Relaxed structures from a DFT study of Sc on Al's site next to Ti on Al's site in AlN (P63mc)

They can include metastable forms, forms that only their symmetry keeps from distorting, and reference structures, such as a clean host or a free molecule. Many lattices were held, and may come from another functional. Learned potentials proposed many of the starting structures, and made any amorphous part.

A supercell with the defect (78 Al, 80 N, 1 Sc and 1 Ti atoms, charge -1, net moment 2 μB), relaxed in HSE06:
160
Lattice="-12.4285 0 0 6.2142 -5.3817 9.9579 -1.5536 13.4542 0" pbc="T T T"
Al -12.415 1.84 0.005
Al -3.121 1.834 0.006
Al -4.672 4.496 0.001
Al -12.418 7.16 0.004
Al -6.236 7.154 0.006
Al -3.103 7.168 0.004
Al -1.53 9.834 0.006
Al -10.872 9.863 0.003
Al -12.394 12.544 0.007
Al -9.332 12.558 0.006
N -4.841 -0.798 1.847
N -4.671 9.648 1.846
N -10.828 -0.897 1.905
N -7.795 -0.893 1.903
N -9.321 1.797 1.896
N -6.235 1.829 1.896
N -3.106 1.802 1.909
N 0.033 1.845 1.905
N -10.862 4.502 1.902
N -7.781 4.484 1.899
N -4.665 4.485 1.901
N -1.546 4.48 1.902
N -6.242 7.131 1.905
N -3.087 7.137 1.901
N -9.323 7.178 1.903
N 0.006 7.167 1.908
N -10.873 9.861 1.909
N -7.772 9.864 1.905
N -1.548 9.861 1.91
N -1.344 -0.773 2.021
Ti -4.646 11.665 2.211
Al -10.873 0.896 2.486
Al -7.768 0.9 2.483
Al -4.687 0.924 2.489
Al -1.513 0.961 2.532
Al -9.324 3.584 2.487
Al -6.223 3.602 2.487
Al -3.109 3.595 2.491
Al 0.018 3.612 2.495
Al -10.866 6.286 2.5
Al -7.787 6.266 2.501
Al -4.663 6.277 2.484
Al -1.544 6.266 2.493
Al -6.23 8.925 2.493
Al -3.1 8.932 2.49
Al -9.319 8.966 2.498
Al 0.002 8.963 2.495
Al -10.865 11.658 2.501
Al -7.802 11.671 2.497
Al -1.486 11.664 2.535
N -9.312 -1.792 4.399
N -6.218 -1.792 4.394
N -3.097 -1.79 4.434
N 0.036 -1.806 4.427
N -7.766 0.899 4.388
N -4.662 0.911 4.391
N -1.547 0.937 4.424
N 1.556 0.898 4.391
N -9.323 3.585 4.388
N -6.215 3.592 4.388
N -3.11 3.598 4.391
N 0.006 3.6 4.395
N -7.779 6.278 4.408
N -4.663 6.278 4.385
N -1.551 6.277 4.393
N 1.559 6.282 4.406
N -9.32 8.963 4.406
N -6.218 8.962 4.389
N -3.1 8.962 4.39
N 0.003 8.964 4.393
Al -1.555 -0.897 4.935
Al -7.76 -0.895 4.984
Al -4.636 -0.902 4.955
Al 1.566 -0.894 4.995
Al -9.32 1.79 4.977
Al -6.213 1.795 4.978
Al -3.11 1.801 4.986
Al 0.01 1.802 4.989
Al -7.769 4.477 4.976
Al -4.663 4.488 4.979
Al -1.554 4.484 4.979
Al 1.557 4.485 4.984
Al -9.325 7.176 5.018
Al -6.212 7.178 4.975
Al -3.11 7.176 4.975
Al -0.002 7.175 4.982
Al -7.758 9.872 4.974
Al -4.657 9.886 4.956
Al -1.554 9.861 4.986
Al 1.552 9.87 4.977
N -6.203 -3.58 6.867
N -3.108 -3.599 6.877
N -0.004 -3.591 6.884
N 3.097 -3.577 6.866
N -7.767 -0.897 6.884
N -4.662 -0.888 6.872
N -1.544 -0.892 6.868
N 1.56 -0.891 6.891
N -6.215 1.792 6.878
N -3.111 1.799 6.885
N 0.006 1.791 6.881
N 3.109 1.787 6.876
N -7.765 4.467 6.864
N -4.664 4.483 6.879
N -1.558 4.481 6.874
N 1.551 4.47 6.879
N -9.333 7.171 6.949
N -6.208 7.177 6.866
N -3.114 7.174 6.869
N -0.013 7.178 6.877
Al -3.102 -1.792 7.432
Al -6.203 -1.785 7.465
Al -0.003 -1.789 7.458
Al 3.107 -1.787 7.476
Al -7.765 0.896 7.47
Al -4.659 0.895 7.465
Al -1.554 0.892 7.457
Al 1.554 0.9 7.476
Al -6.212 3.581 7.474
Al -3.11 3.588 7.474
Al -0.011 3.577 7.467
Al 3.112 3.581 7.462
Al -7.737 6.255 7.459
Al -4.66 6.278 7.469
Al -1.57 6.275 7.462
Al 1.508 6.253 7.493
Al -6.212 8.969 7.464
Al -3.112 8.968 7.465
Al -0.002 8.977 7.463
Al 3.107 9.013 7.46
N 4.66 -4.305 9.322
N -7.624 6.188 9.321
N -1.607 6.268 9.346
N -4.666 -4.489 9.371
N -1.556 -4.485 9.369
N 1.551 -4.464 9.353
N -6.195 -1.758 9.365
N -3.107 -1.798 9.354
N -0.004 -1.786 9.364
N 3.094 -1.758 9.374
N -4.652 0.899 9.367
N -1.567 0.884 9.362
N 1.548 0.906 9.375
N 4.666 0.897 9.369
N -0.043 3.54 9.351
N -6.195 3.557 9.374
N -3.111 3.584 9.372
N 3.121 3.574 9.352
N 1.37 6.171 9.377
N -4.641 6.271 9.364
Al -1.562 -0.903 9.95
Al 1.52 4.395 9.947
Al -0.087 7.192 9.946
Sc 3.107 7.178 9.946
Al -3.11 -3.587 9.951
Al -0.006 -3.578 9.956
Al -4.645 -0.887 9.953
Al 4.665 -0.894 9.957
Al -3.105 1.794 9.956
Al -1.558 4.485 9.956
